Compound & Symmetry & Functional & Result \\
\hline
CaPdScO₄ & C2/c & r2SCAN shifted to the HSE06 gap & refractive index at 589 nm (at 6° from c) 2.28; refractive index at 589 nm (along b) 2.37; refractive index at 589 nm (nearly perpendicular to the bc plane) 3.58 \\
RbKRuF6 & P312 & r2SCAN shifted to the HSE06 gap & refractive index at 589 nm (across c) 1.48; refractive index at 589 nm (along c) 1.46 \\